monoclinic Bi₄Fe₈O₁₉ (P2/m) by r²SCAN+U → bulk modulus 96 GPa